| formula | system | functional | remark | ε∞ (mean) |
|---|---|---|---|---|
| gadolinium and silicon co-doped monoclinic Hf0.5Zr0.5O2 (P21/c) on 12.5% and 6.25% of cation sites respectively, with 3.12% of O sites vacant for charge compensation | fully relaxed, single Hf13Zr13Gd4Si2O62 SQS | DFT-LDA | not checked against measurements | 4.88 |
| m-phase Hf0.5Zr0.5O2 (P21/c) containing yttrium at 12.5% and molybdenum at 6.25% of all cations | fully relaxed, single Hf13Zr13Y4Mo2O64 SQS | r²SCAN+rVV10 | not checked against measurements | 4.90 |
| polar o-Hf0.5Zr0.5O2 co-doped with cation-site Al (6.25%) and anion-site H (3.12%) | fully relaxed, single Hf15Zr15Al2O62H2 SQS | r2SCAN meta-GGA | not checked against measurements | 4.81 |
| polar orthorhombic Hf0.5Zr0.5O2 (space group Pca2_1) with 6.25% of the cations replaced by Ca and 12.5% by Ta | fully relaxed, single Hf13Zr13Ta4Ca2O64 SQS | r²SCAN+rVV10 | not checked against measurements | 4.92 |
| tetragonal P42/nmc Hf0.5Zr0.5O2 with N occupying 3.12% of anion sites and compensating V_O on 1.56% of O sites | on a (111) polar-phase template at 0% epitaxial strain, in its own energetically favored orientation, one Hf16Zr16O61N2 quasirandom configuration | DFT-LDA | not checked against measurements | 5.51 |
| monoclinic (P21/c) Hf0.5Zr0.5O2 with Gd on 6.25% of the cation sites, Si on 3.12% of the cation sites and compensating vacancies on 1.56% of the O sites | stress-free, one quasi-random Zr15Hf14Gd2SiO63 cell | DFT (PBEsol) | not checked against measurements | 4.99 |
| monoclinic (P21/c) HfO2 with Y on 3.12% of the cation sites and V on 3.12% of the cation sites | stress-free, one quasi-random Hf30YVO64 cell | DFT (PBEsol) | not checked against measurements | 5.12 |
| monoclinic (P21/c) HfO2 where Y occupies 6.25% of the cation sites and H occupies 3.12% of the anion sites | fully relaxed, single Hf30Y2O62H2 SQS | r2SCAN meta-GGA | not checked against measurements | 4.51 |
| monoclinic (P21/c) Hf0.5Zr0.5O2 where Ga occupies 3.12% of the cation sites and F occupies 1.56% of the anion sites | fully relaxed, single Zr16Hf15GaO63F SQS | DFT-LDA | not checked against measurements | 5.09 |
| polar orthorhombic ZrO2 (space group Pca2_1) with 6.25% of the cations replaced by Ca and 6.25% by Mo | fully relaxed, single Zr28Ca2Mo2O64 SQS | r²SCAN+rVV10 | not checked against measurements | 5.20 |
| tetragonal (P42/nmc) Hf0.5Zr0.5O2 with Ho on 12.5% of the cation sites and compensating vacancies on 3.12% of the O sites | stress-free, one quasi-random Hf14Zr14Ho4O62 cell | HSE06 hybrid DFT | not checked against measurements; the tetragonal cell is distorted, and is tetragonal only on average | 4.47 |
| N/H anion-codoped Pca21 HfO2, N on 1.56% and H on 1.56% of the anion sublattice | supercell of Hf32O62NH, σij = 0 for all components | DFT-LDA | not checked against measurements | 5.23 |
| HfO2 in the polar orthorhombic Pca2_1 structure with S substituted on 1.56% of the anion sites | supercell of Hf32O63S, σij = 0 for all components | r²SCAN+rVV10 | not checked against measurements | 4.83 |
| (Ca, Ta)-codoped t-HfO2 (P42/nmc) with dopants on 3.12% and 6.25% of cation sites, respectively | fully relaxed, single Hf29Ta2CaO64 SQS | HSE06 hybrid DFT | not checked against measurements; the tetragonal cell is distorted, and is tetragonal only on average | 4.47 |